Computed values

* Na3TaSb2O9 (P-3m1): DFT-LDA formation enthalpy -2.2 eV atom⁻¹
* 1T-TiSe2 (P-3m1), Ta substituting for Ti, under -3.6% of biaxial strain in the (0001) plane, 1 in 9: DFT-LDA (remark: doubtful: it includes the strain energy of another functional's geometry) substitution energy E_sub 0.9 eV
* TlBS3 (P21/c), (010) surface, 17.6 Å film: DFT (PBEsol) surface energy σ 0.1 J/m^2
* trigonal Zr2HfCN2(10-10) surface (P-3m1), 8.4 Å film: DFT (PBE) N(E) within ~0.2 eV of E_F 0.337 states/eV per atom
* monoclinic SnZnO3(0 0 1) surface (C2/m), 15.1 Å film: DFT (PBEsol) E_vac − E_CBM 6.0 eV
* orthorhombic TiZrHfN3(0 1 0) surface (Imm2), 6.7 Å film: PET-MAD-S 1.6 (machine-learned potential) surface energy σ 1.4 J/m^2
* orthorhombic Ta3B4(0 1 0) surface (Immm), 8.2 Å film: PET-MAD-S 1.6 (machine-learned potential) surface energy σ 3.9 J/m^2
* chalcopyrite InAgS2(1 1 0) surface, 8.2 Å film: DFT (PBEsol) ionization potential (IP) 5.8 eV